Simulation summary

Calculations on N2O adsorbed on bare NiAl(110) (coverage 1.08 per nm², intact) with rev-vdW-DF2 (remark: the same calculation in r2SCAN+rVV10 missed its lab check; at best metastable, as a reacted form is lower in r2SCAN+rVV10) yield an adsorption energy (negative if bound) of -1.26 eV. Calculations on CH₂NH adsorbed on the Si-terminated CoSi₂(111) surface with r²SCAN+rVV10//rev-vdW-DF2 (remark: the same calculation in rev-vdW-DF2 missed its lab check) yield an adsorption energy E_ads (negative = bound) of -1.90 eV and a formation energy referenced to gas-phase CH₄, NH₃ and H₂ of 0.78 eV. With HSE06-D3//r²SCAN+rVV10, we obtain for amorphous Al₂O₃ bearing 7.2 OH per nm², with adsorbed CO₂ (coverage 0.90 per nm², intact) (remark: not checked against measurements; one small patch, and a learned potential made the glass; the surface is metastable, as it has a lower form; at best metastable, as a reacted form is lower in r2SCAN+rVV10) an adsorption energy (negative if bound) of -0.48 eV. With RPBE//rev-vdW-DF2, we obtain for CH₄* on Al/Co-terminated CoAl(110) (remark: the same calculation in rev-vdW-DF2 missed its lab check) an adsorption energy E_ads (negative = bound) of 0.05 eV. Calculations on aniline adsorbed on Si0.5Ge0.5(100)-(2×1), with one H on each dimer atom (coverage 0.82 per nm², intact) with HSE06-D3//r²SCAN+rVV10 (remark: not checked against measurements; one random arrangement of the alloy) yield an adsorption energy (negative if bound) of -0.51 eV. Calculations on PhSH adsorbed on amorphous SiO2 with 2.1 OSiMe3 and 2.1 OH per nm² (coverage 0.69 per nm², intact) with ωB97M-V//r²SCAN+rVV10 (remark: not checked against measurements; one small patch, and a learned potential made the glass) yield an adsorption energy (negative if bound) of -0.66 eV. Calculations on a Si₃H₈ surface species on NiSi(010) with Ni and Si in the outermost layer (axis lengths b < a < c) with rev-vdW-DF2 (remark: this method missed its lab check; an adsorbate has partly split; some starts fell apart, so it may be short-lived) yield an adsorption energy E_ads (negative = bound) of -1.67 eV and a ΔE_form (ref. SiH₄(g) and H₂(g)) of -1.52 eV. With RPBE-D3//r²SCAN+rVV10, we obtain for amorphous HfO₂ bearing 6.7 OH per nm², with adsorbed CF (coverage 0.84 per nm², intact) (remark: not checked against measurements; one small patch, and a learned potential made the glass; at best metastable, as a reacted form is lower in r2SCAN+rVV10; a bond of the surface opens) an adsorption energy (negative if bound) of -2.17 eV. Calculations on cyclic CH(CH₂CH₃)CH₂CH₂CH₂CH₂ adsorbed on the Ir(111) surface with r²SCAN+rVV10//rev-vdW-DF2 (remark: the same calculation in rev-vdW-DF2 missed its lab check) yield an adsorption energy E_ads (negative = bound) of -1.11 eV and a ΔE_form (ref. CH₄(g) and H₂(g)) of 4.16 eV. With HSE06-D3//r²SCAN+rVV10, we obtain for H₂O on bare beta-Si₃N₄(10-10) (coverage 0.76 per nm², intact) (remark: not checked against measurements) an adsorption energy (negative if bound) of -1.47 eV. With r²SCAN+rVV10, we obtain for NH2 adsorbed on bare hexagonal La2O3(0001) (coverage 0.83 per nm², intact) (remark: not checked against measurements) an adsorption energy (negative if bound) of -0.67 eV. With r²SCAN+rVV10//rev-vdW-DF2, we obtain for Ru(EtCp)2 adsorbed on Ru(0001) precovered with 1.3 (EtCp) per nm² (1.59 nm² cell) (remark: the same calculation in rev-vdW-DF2 missed its lab check on clean surfaces) an adsorption energy E_ads (negative = bound) of -1.44 eV and a weakening of adsorption relative to the clean surface (positive if weaker) of 0.39 eV. Calculations on NH₃ adsorbed on the clean C54 TiSi₂(001) surface (coverage 0.64 per nm², intact) with r²SCAN+rVV10 (remark: not checked against measurements; the thin slab distorts; the surface is metastable, as it has a lower form) yield an adsorption energy (negative if bound) of -1.36 eV. Calculations on Al(CH₃)₂Cl on the (111) surface of molybdenum with r²SCAN+rVV10//rev-vdW-DF2 (remark: the same calculation in rev-vdW-DF2 missed its lab check) yield an adsorption energy E_ads (negative = bound) of -3.78 eV and a ΔE_f [Al(s), CH₄(g), HCl(g), H₂(g) reference] of -3.55 eV. With HSE06-D3//r²SCAN+rVV10, we obtain for RuCp2 adsorbed on Ge(100)-(2×1), with one H on each dimer atom (coverage 0.78 per nm², intact) (remark: not checked against measurements) an adsorption energy (negative if bound) of -0.69 eV. With r²SCAN+rVV10, we obtain for C₂H₂ adsorbate on TiN(111) capped with a saturated NH layer in place of the next N layer (coverage 1.08 per nm², intact) (remark: not checked against measurements; an idealized termination) an adsorption energy (negative if bound) of -0.56 eV. Calculations on the Si-terminated MoSi₂(10-11) slab (hexagonal bulk structure) with SiFI₃ adsorbed with r²SCAN+rVV10//rev-vdW-DF2 (remark: the same calculation in rev-vdW-DF2 missed its lab check) yield an adsorption energy E_ads (negative = bound) of -0.70 eV and a formation energy relative to HF(g), SiH₄(g), HI(g) and H₂(g) of -4.02 eV. Calculations on ZrCp(NMe2)3 adsorbed on Si(100)-(2×1), with one OH and one H on each dimer, and every OH on the same side of the row (coverage 0.85 per nm², intact) with ωB97M-V//r²SCAN+rVV10 (remark: not checked against measurements; at best metastable, as a reacted form is lower in r2SCAN+rVV10) yield an adsorption energy (negative if bound) of -1.03 eV. Calculations on CF₂ on the bare (110) surface of rutile TiO₂ (coverage 0.87 per nm², intact) with RPBE-D3//r²SCAN+rVV10 (remark: not checked against measurements; depends on the slab's thickness) yield an adsorption energy (negative if bound) of -1.09 eV. Calculations on B₂H₆ adsorbed on W(110)-(2×1)-O with 0.5 ML O in threefold hollows (coverage 0.88 per nm², intact) with r²SCAN+rVV10 (remark: not checked against measurements; at best metastable, as a reacted form is lower in r2SCAN+rVV10) yield an adsorption energy (negative if bound) of -0.40 eV. Calculations on HCl on Cl-precovered Rh(111) (7.0 Cl/nm²) (1.01 nm² cell) with RPBE//rev-vdW-DF2 (remark: the same calculation in rev-vdW-DF2 missed its lab check on clean surfaces) yield an adsorption energy E_ads (negative = bound) of 0.06 eV. Calculations on Si(nPr)(OMe)3 adsorbed on bare RuO2(110) (coverage 0.85 per nm², intact) with r²SCAN+rVV10 (remark: this method missed its lab check; the slab's magnetism is unchecked; the slab's magnetism is probably much exaggerated) yield an adsorption energy (negative if bound) of -2.88 eV. Calculations on O₃ on the (111) surface of platinum with RPBE//rev-vdW-DF2 (remark: the same calculation in rev-vdW-DF2 missed its lab check) yield an adsorption energy E_ads (negative = bound) of -1.02 eV and a ΔE_form (ref. H₂O(g) and H₂(g)) of 7.54 eV.